Computed values

At the HSE level, hexagonal K2MnF6(10-10) surface (outermost layer half a layer of K, subsurface F, from the bulk band edges) shows an EA of 3.29 eV. At the r2SCAN+rVV10 level, the (110) surface of Rb2SnAs2 in Ibam (ending in Rb over As, from the bulk band edges) shows an EA of 1.05 eV. According to HSE, the (001) surface of La5O2NS4 in C2/m (ending in half a plane of S over LaS, from the bulk band edges) has an EA of 3.32 eV. At the HSE level, the (110) surface of HgBeS2 in I-42d (ending in S over HgBe, from the bulk band edges) shows an EA of 3.97 eV. At the HSE level, MgMo2O5(001) surface in Cmcm, No. 63 (outermost layer O, subsurface Mo, from the bulk band edges) shows an EA of 3.68 eV. According to HSE, langasite-type La3Ga5HfO14(10-10) surface (outermost layer Ga, subsurface O, from the bulk band edges) has an EA of 3.14 eV. According to r2SCAN+rVV10, Ba3SrS4(110) surface in P4/mmm, No. 123 (outermost layer Ba3SrS4, subsurface Ba3SrS4, from the bulk band edges) has an EA of 2.14 eV. At the HSE level, orthorhombic CsReO4(001) surface (outermost layer O, subsurface O and Re, from the bulk band edges) shows an EA of 2.83 eV. According to r²SCAN, BaAl4O7(31-1) surface in C2/c, No. 15 (outermost layer O (out of AlO), subsurface half a layer of O, Al (out of AlO) and O, from the bulk band edges) has an EA of 2.74 eV. At the r2SCAN+rVV10 level, the (20-1) surface of C12H8FeN10 in C2/m (ending in H over H (out of NH), C, C (out of CH), H, half a plane of C, C, H (out of CH), N, N, N (out of NH), 2 C, 2 N and Fe, from the bulk band edges) shows an EA of 1.66 eV. According to HSE, YbTaO4(11-1) surface in P2/c, No. 13 (outermost layer O, subsurface 2 O, from the bulk band edges) has an EA of 3.73 eV. According to r²SCAN, ZrCuSiAs-type LaMnAsO(102) surface (outermost layer MnO, subsurface As, from the bulk band edges) has an EA of 2.75 eV. At the HSE level, Sr2NBr(10-11) surface in R-3m, No. 166 (outermost layer half a layer of Br, subsurface Sr, from the bulk band edges) shows an EA of 1.04 eV. At the HSE level, Zn2SnGeN4(110) surface in Pmn2_1, No. 31 (outermost layer Sn, subsurface N, from the bulk band edges) shows an EA of 3.60 eV. At the HSE level, KClO3(011) surface in Pnma, No. 62 (outermost layer O, subsurface O and Cl, from the bulk band edges) shows an EA of 0.30 eV. According to r2SCAN+rVV10, the (001) surface of K2NdP2S7 in P21/c (ending in KS over P, from the bulk band edges) (remark: 4f levels left out) has an EA of 3.10 eV.